Relaxed structures from a DFT study of Si on C's site at the perfect 60° dislocation in C (Fd-3m)

They can include metastable forms and reference structures, such as a clean host or a free molecule. Learned potentials proposed many of the starting structures, and made any amorphous part.

The defect in the dipole's cell (C575Si), relaxed in r2SCAN:
576
Lattice="12.0139 -12.4428 -0.6618 14.2418 12.4428 0.4701 0 0 10.0687" pbc="T T T"
C 15.656 -0.221 -0.064
C 17.002 0.365 -0.07
C 12.982 -10.642 0.025
C 14.509 -10.136 0.043
C 10.175 -2.404 0.029
C 14.478 -2.338 0.025
C 11.55 -1.85 -0.01
C 15.891 -1.786 0.029
C 10.151 -10.1 0.06
C 10.252 -8.56 0.098
C 14.614 -8.585 0.075
C 16.132 -8.091 0.107
C 11.71 -8.05 0.081
C 11.743 -6.507 0.09
C 16.149 -6.507 0.113
C 8.885 -6.011 0.148
C 13.194 -5.986 0.081
C 8.872 -4.509 0.131
C 13.159 -4.432 0.064
C 17.61 -4.367 0.135
C 10.267 -3.951 0.08
C 14.598 -3.9 0.063
C 7.422 -2.123 0.141
C 7.452 -6.493 0.221
C 17.641 -5.979 0.153
C 19.112 -3.792 0.181
C 19.022 -2.156 0.185
C 7.206 -0.684 0.197
C 6.019 -4.046 0.327
C 20.859 -1.655 0.318
C 4.586 -4.474 0.395
C 6.043 -2.591 0.359
C 25.51 -0.26 0.432
C 21.192 -0.119 0.376
C 22.702 0.314 0.438
C 3.334 -1.868 0.522
C 22.935 1.862 0.545
C 3.574 -0.316 0.631
C 0.767 0.254 0.637
C 5.084 0.115 0.695
C 20.218 2.581 0.706
C 20.241 4.037 0.739
C 21.675 4.465 0.671
C 5.44 1.657 0.754
C 18.808 6.483 0.844
C 19.054 0.671 0.868
C 7.201 2.145 0.905
C 18.836 2.112 0.923
C 7.14 3.769 0.884
C 8.645 4.346 0.934
C 17.386 4.5 0.934
C 8.619 5.951 0.917
C 17.375 6.002 0.918
C 10.332 1.778 1.044
C 11.758 2.333 1.046
C 16.072 2.405 1.039
C 11.653 3.891 1.003
C 15.986 3.947 0.986
C 13.094 4.424 1.002
C 13.064 5.977 0.985
C 10.112 6.491 0.955
C 14.516 6.499 0.975
C 14.555 8.042 0.986
C 10.134 8.077 0.961
C 11.656 8.575 0.994
C 16.013 8.553 0.968
C 11.776 10.129 1.031
C 16.119 10.094 1.008
C 13.296 10.635 1.046
C 9.232 -0.342 1.145
C 10.584 0.221 1.131
C 14.696 1.847 1.076
C 13.508 -0.261 1.182
C 17.858 -0.107 1.214
C 14.898 0.287 1.166
C 10.816 -10.627 1.295
C 12.304 -10.116 1.295
C 12.412 -8.569 1.328
C 13.899 -8.058 1.334
C 13.927 -6.502 1.342
C 10.996 -4.454 1.339
C 15.365 -4.409 1.34
C 12.412 -3.919 1.314
C 12.304 -2.363 1.269
C 16.725 -2.283 1.325
C 9.445 -1.921 1.284
C 13.705 -1.823 1.254
C 9.56 -8.036 1.378
C 9.592 -6.516 1.391
C 18.393 -6.508 1.437
C 11.024 -5.994 1.356
C 15.403 -5.983 1.356
C 8.166 -4.052 1.418
C 16.833 -3.857 1.362
C 8.129 -2.586 1.359
C 18.215 -1.669 1.363
C 6.732 -6.005 1.522
C 6.738 -4.53 1.534
C 19.876 -4.321 1.473
C 21.412 -3.822 1.544
C 21.501 -2.247 1.582
C 23.102 -1.773 1.631
C 20.507 0.524 1.589
C 3.894 -3.943 1.691
C 3.963 -2.427 1.74
C 5.366 -2.014 1.702
C 23.338 -0.23 1.683
C 24.853 0.268 1.704
C 22.281 2.412 1.839
C 7.131 -0.625 1.898
C 5.664 -0.499 1.935
C 1.426 -0.275 1.887
C 2.946 0.224 1.911
C 20.852 1.998 1.873
C 22.361 3.932 1.89
C 3.178 1.766 1.961
C 4.772 2.236 2.01
C 4.851 3.811 2.04
C 6.381 4.306 2.109
C 19.525 4.511 2.054
C 19.527 5.989 2.065
C 7.866 6.49 2.145
C 8.037 1.678 2.227
C 18.162 2.491 2.238
C 9.421 3.846 2.22
C 18.11 4.005 2.179
C 10.888 4.4 2.243
C 15.255 4.451 2.243
C 10.856 5.973 2.227
C 15.233 5.987 2.226
C 12.333 6.493 2.242
C 16.664 6.512 2.191
C 16.699 8.027 2.204
C 8.34 0.147 2.303
C 12.534 1.818 2.33
C 16.825 1.904 2.306
C 9.519 2.279 2.261
C 13.938 2.358 2.315
C 13.838 3.912 2.268
C 12.367 8.049 2.251
C 13.856 8.562 2.256
C 13.972 10.109 2.291
C 15.459 10.62 2.291
C 11.343 -0.29 2.424
C 12.731 0.256 2.409
C 17.105 0.359 2.444
C 12.981 -10.641 2.541
C 14.489 -2.337 2.535
C 11.549 -1.852 2.511
C 15.921 -1.784 2.538
C 15.708 -0.225 2.46
C 10.147 -10.101 2.572
C 14.507 -10.135 2.559
C 10.25 -8.56 2.614
C 14.614 -8.584 2.591
C 11.709 -8.05 2.597
C 16.132 -8.089 2.624
C 11.743 -6.507 2.607
C 16.149 -6.505 2.629
C 13.194 -5.985 2.597
C 13.16 -4.431 2.58
C 17.61 -4.364 2.649
C 10.267 -3.953 2.603
C 14.6 -3.899 2.578
C 10.176 -2.406 2.551
C 7.385 -2.044 2.571
C 7.45 -6.5 2.741
C 8.885 -6.016 2.674
C 17.641 -5.975 2.668
C 8.873 -4.518 2.659
C 19.113 -3.783 2.693
C 19.048 -2.152 2.669
C 6.022 -4.027 2.839
C 20.799 -1.664 2.826
C 4.589 -4.465 2.909
C 6.041 -2.553 2.861
C 25.511 -0.26 2.948
C 21.084 -0.124 2.87
C 22.672 0.316 2.938
C 3.343 -1.869 3.046
C 22.925 1.861 3.055
C 3.6 -0.323 3.164
C 5.185 0.116 3.232
C 0.764 0.255 3.153
C 20.219 2.543 3.238
C 21.672 4.455 3.191
C 5.474 1.659 3.277
C 20.238 4.018 3.261
C 7.197 2.139 3.422
C 7.142 3.77 3.403
C 8.643 4.349 3.448
C 17.384 4.509 3.44
C 8.615 5.962 3.43
C 17.374 6.007 3.426
C 18.81 6.49 3.359
C 18.873 2.035 3.527
C 16.071 2.405 3.546
C 11.652 3.889 3.52
C 15.986 3.948 3.495
C 13.093 4.423 3.519
C 13.064 5.976 3.502
C 10.109 6.495 3.471
C 14.517 6.499 3.493
C 14.555 8.042 3.503
C 10.128 8.08 3.477
C 11.652 8.575 3.509
C 16.015 8.552 3.487
C 11.768 10.128 3.542
C 16.122 10.094 3.529
C 10.538 0.22 3.636
C 10.322 1.774 3.559
C 14.695 1.847 3.585
C 11.755 2.329 3.562
C 13.294 10.635 3.56
C 9.144 -0.363 3.654
C 13.51 -0.26 3.686
C 14.898 0.285 3.671
C 10.813 -10.627 3.81
C 12.303 -10.116 3.811
C 12.411 -8.57 3.845
C 12.413 -3.919 3.831
C 12.306 -2.363 3.782
C 16.721 -2.29 3.83
C 9.426 -1.907 3.793
C 13.707 -1.824 3.765
C 18.209 -1.691 3.847
C 17.906 -0.15 3.786
C 13.898 -8.059 3.851
C 9.564 -8.036 3.896
C 9.596 -6.52 3.909
C 13.927 -6.502 3.859
C 11.025 -5.994 3.874
C 15.402 -5.984 3.873
C 10.999 -4.455 3.856
C 15.364 -4.411 3.855
C 8.147 -4.015 3.92
C 16.829 -3.861 3.876
C 8.093 -2.501 3.861
C 18.392 -6.507 3.953
C 6.732 -5.999 4.035
C 6.734 -4.521 4.046
C 19.874 -4.317 3.988
C 21.411 -3.82 4.062
C 21.502 -2.243 4.092
C 23.102 -1.773 4.138
C 3.902 -3.941 4.21
C 5.41 -2.007 4.228
C 23.328 -0.23 4.19
C 24.849 0.269 4.214
C 20.6 0.49 4.166
C 19.126 0.613 4.199
C 3.984 -2.421 4.262
C 1.422 -0.274 4.397
C 2.937 0.224 4.42
C 20.896 2.005 4.397
C 22.301 2.418 4.36
C 22.368 3.934 4.409
C 5.76 -0.533 4.514
C 3.176 1.767 4.472
C 4.773 2.24 4.522
C 4.85 3.813 4.555
C 6.381 4.308 4.625
C 19.521 4.52 4.566
C 19.528 5.995 4.578
C 18.126 2.577 4.737
C 9.419 3.841 4.735
C 18.091 4.043 4.681
C 10.855 5.971 4.742
C 15.235 5.986 4.743
C 7.865 6.491 4.66
C 16.668 6.507 4.709
C 16.703 8.027 4.722
C 8.036 1.655 4.755
C 12.535 1.817 4.845
C 16.801 1.922 4.806
C 9.517 2.271 4.777
C 13.94 2.357 4.83
C 13.84 3.911 4.784
C 10.888 4.398 4.759
C 15.258 4.448 4.76
C 12.333 6.492 4.757
C 12.367 8.048 4.765
C 13.855 8.561 4.771
C 13.971 10.109 4.804
C 15.456 10.62 4.805
C 11.343 -0.291 4.933
C 8.393 0.104 4.891
C 12.733 0.257 4.916
C 17.002 0.359 4.936
C 14.478 -2.339 5.045
C 11.55 -1.851 5.023
C 15.894 -1.786 5.043
C 15.654 -0.221 4.959
C 12.982 -10.642 5.058
C 10.151 -10.1 5.093
C 14.509 -10.136 5.076
C 10.251 -8.56 5.132
C 14.614 -8.585 5.109
C 16.132 -8.091 5.141
C 11.71 -8.05 5.115
C 11.743 -6.507 5.124
C 16.149 -6.507 5.146
C 13.194 -5.986 5.115
C 13.159 -4.432 5.097
C 10.267 -3.951 5.115
C 14.597 -3.9 5.094
C 10.175 -2.404 5.063
C 18.998 -2.153 5.147
C 8.885 -6.011 5.182
C 17.64 -5.979 5.185
C 8.872 -4.509 5.166
C 17.607 -4.367 5.165
C 19.104 -3.792 5.209
C 7.423 -2.123 5.176
C 7.206 -0.684 5.232
C 7.452 -6.493 5.255
C 20.867 -1.652 5.35
C 4.586 -4.474 5.429
C 6.019 -4.047 5.361
C 6.043 -2.591 5.394
C 21.191 -0.118 5.407
C 25.511 -0.26 5.463
C 22.702 0.314 5.47
C 3.334 -1.868 5.556
C 22.934 1.862 5.578
C 3.574 -0.316 5.665
C 5.084 0.115 5.729
C 0.767 0.254 5.67
C 20.217 2.58 5.74
C 21.675 4.464 5.705
C 5.44 1.657 5.788
C 20.241 4.036 5.773
C 19.039 0.675 5.888
C 7.201 2.145 5.938
C 7.14 3.769 5.916
C 8.62 5.948 5.941
C 18.808 6.483 5.879
C 18.835 2.113 5.956
C 11.654 3.89 6.036
C 15.987 3.944 6.018
C 8.645 4.345 5.961
C 13.094 4.423 6.035
C 17.386 4.5 5.968
C 13.065 5.977 6.018
C 17.375 6.001 5.952
C 10.112 6.491 5.985
C 14.517 6.499 6.009
C 14.555 8.042 6.019
C 10.135 8.077 5.992
C 11.656 8.575 6.023
C 16.014 8.552 6.002
C 16.119 10.094 6.041
C 10.332 1.778 6.078
C 14.696 1.846 6.107
C 11.759 2.333 6.079
C 16.073 2.4 6.068
C 11.778 10.128 6.053
C 13.297 10.634 6.073
C 9.233 -0.342 6.179
C 13.508 -0.261 6.213
C 17.817 -0.081 6.199
C 10.584 0.221 6.165
C 14.897 0.288 6.195
C 10.818 -10.626 6.328
C 12.305 -10.116 6.329
C 12.413 -3.918 6.348
C 12.306 -2.363 6.301
C 16.697 -2.268 6.329
C 9.445 -1.922 6.319
C 13.708 -1.822 6.284
C 18.108 -1.596 6.259
C 12.412 -8.569 6.362
C 13.899 -8.058 6.368
C 9.561 -8.036 6.412
C 9.593 -6.516 6.425
C 13.928 -6.502 6.376
C 11.024 -5.993 6.391
C 15.403 -5.984 6.39
C 10.997 -4.454 6.374
C 15.366 -4.408 6.373
C 16.833 -3.857 6.391
C 8.13 -2.586 6.394
C 18.392 -6.516 6.468
C 19.887 -4.371 6.498
C 8.166 -4.053 6.452
C 6.732 -6.006 6.556
C 6.738 -4.53 6.568
C 21.428 -3.831 6.58
C 21.559 -2.24 6.608
C 20.517 0.523 6.627
C 3.894 -3.944 6.726
C 5.366 -2.014 6.737
C 23.123 -1.777 6.653
C 23.348 -0.227 6.713
C 24.856 0.269 6.736
C 3.963 -2.427 6.774
C 7.131 -0.625 6.932
C 1.425 -0.275 6.92
C 2.946 0.224 6.945
C 20.852 1.998 6.906
C 22.282 2.413 6.873
C 22.361 3.932 6.925
C 5.664 -0.499 6.969
C 3.177 1.765 6.995
C 4.771 2.235 7.043
C 4.85 3.809 7.074
C 6.381 4.303 7.141
C 19.525 4.51 7.089
C 19.527 5.988 7.099
C 18.11 4.004 7.214
C 7.876 6.471 7.165
C 16.664 6.511 7.226
C 16.698 8.027 7.238
C 8.34 0.148 7.337
C 8.037 1.678 7.261
C 16.822 1.904 7.34
C 9.519 2.279 7.294
C 13.938 2.358 7.348
C 18.161 2.489 7.272
C 9.422 3.846 7.253
C 13.839 3.912 7.302
C 10.889 4.399 7.276
C 15.256 4.448 7.277
C 10.857 5.971 7.259
C 15.233 5.986 7.26
C 12.334 6.492 7.274
C 12.369 8.048 7.283
C 13.856 8.561 7.289
C 13.971 10.109 7.322
C 15.459 10.62 7.324
C 12.732 0.256 7.443
C 12.534 1.817 7.365
C 11.551 -1.852 7.546
C 11.344 -0.289 7.458
C 15.699 -0.221 7.493
C 17.088 0.366 7.471
C 12.981 -10.642 7.576
C 10.152 -10.097 7.606
C 14.506 -10.136 7.594
C 10.252 -8.558 7.648
C 14.612 -8.586 7.626
C 11.711 -8.049 7.631
C 11.744 -6.506 7.641
C 13.195 -5.985 7.632
C 13.161 -4.43 7.615
C 10.268 -3.953 7.637
C 14.602 -3.897 7.613
C 10.178 -2.406 7.585
C 14.488 -2.334 7.569
C 7.385 -2.044 7.606
C 15.913 -1.776 7.57
C 16.129 -8.093 7.658
C 16.146 -6.515 7.663
C 8.885 -6.016 7.708
C 17.631 -5.991 7.702
C 8.873 -4.518 7.693
C 17.609 -4.395 7.686
C 19.131 -3.923 7.732
Si 19.141 -2.093 7.681
C 7.45 -6.5 7.775
C 4.588 -4.465 7.944
C 6.022 -4.027 7.873
C 6.041 -2.553 7.896
C 20.944 -1.618 7.88
C 21.152 -0.095 7.914
C 25.513 -0.26 7.982
C 22.692 0.333 7.974
C 3.342 -1.869 8.08
C 22.935 1.868 8.089
C 3.599 -0.323 8.199
C 0.764 0.254 8.188
C 21.672 4.455 8.225
C 5.184 0.116 8.267
C 5.473 1.658 8.311
C 20.218 2.542 8.274
C 20.238 4.017 8.296
C 7.142 3.769 8.438
C 18.81 6.49 8.393
C 7.197 2.139 8.457
C 15.986 3.947 8.531
C 8.645 4.347 8.483
C 17.384 4.508 8.475
C 8.621 5.953 8.465
C 13.064 5.976 8.537
C 17.374 6.007 8.46
C 10.113 6.49 8.505
C 14.517 6.498 8.527
C 14.555 8.042 8.537
C 10.139 8.074 8.512
C 11.658 8.573 8.544
C 16.015 8.552 8.521
C 10.322 1.775 8.593
C 14.695 1.848 8.622
C 18.872 2.031 8.562
C 11.755 2.329 8.597
C 16.071 2.403 8.584
C 11.652 3.889 8.554
C 13.094 4.422 8.553
C 11.778 10.126 8.577
C 16.121 10.094 8.563
C 13.296 10.634 8.594
C 9.144 -0.363 8.688
C 13.511 -0.26 8.724
C 10.538 0.22 8.671
C 14.897 0.288 8.709
C 10.815 -10.626 8.845
C 12.303 -10.116 8.846
C 12.308 -2.363 8.818
C 9.426 -1.907 8.827
C 13.709 -1.822 8.803
C 12.412 -8.569 8.88
C 13.898 -8.059 8.885
C 9.565 -8.035 8.931
C 9.596 -6.52 8.943
C 13.927 -6.503 8.894
C 11.026 -5.994 8.908
C 15.402 -5.986 8.908
C 11 -4.455 8.891
C 15.366 -4.411 8.892
C 12.415 -3.918 8.866
C 16.832 -3.863 8.916
C 8.094 -2.501 8.895
C 16.698 -2.282 8.894
C 17.878 -0.131 8.862
C 18.392 -6.514 8.991
C 19.885 -4.362 9.034
C 8.148 -4.015 8.954
C 18.103 -1.636 9.02
C 6.732 -5.999 9.069
C 6.734 -4.521 9.08
C 21.426 -3.826 9.097
C 21.556 -2.236 9.143
C 3.902 -3.941 9.244
C 23.118 -1.775 9.187
C 23.339 -0.226 9.23
C 20.612 0.493 9.203
C 19.128 0.61 9.235
C 3.984 -2.421 9.296
C 5.41 -2.007 9.262
C 24.852 0.27 9.252
C 1.422 -0.274 9.432
C 20.897 2.006 9.434
C 22.303 2.42 9.395
C 22.369 3.935 9.444
C 5.76 -0.533 9.548
C 2.936 0.224 9.454
C 3.175 1.766 9.507
C 4.772 2.239 9.557
C 4.85 3.811 9.59
C 19.521 4.52 9.601
C 19.528 5.995 9.612
C 18.092 4.042 9.716
C 6.381 4.306 9.661
C 7.875 6.475 9.709
C 16.667 6.507 9.744
C 8.036 1.656 9.79
C 9.517 2.271 9.813
C 18.125 2.575 9.775
C 9.419 3.842 9.772
C 13.84 3.912 9.82
C 10.888 4.397 9.794
C 15.258 4.448 9.795
C 10.856 5.97 9.778
C 15.234 5.986 9.778
C 12.333 6.492 9.793
C 12.368 8.048 9.802
C 16.703 8.027 9.757
C 13.855 8.561 9.807
C 13.97 10.109 9.841
C 15.455 10.62 9.841
C 8.393 0.105 9.925
C 12.535 1.818 9.881
C 16.8 1.925 9.856
C 13.94 2.358 9.866
C 11.343 -0.29 9.968
C 12.734 0.258 9.952
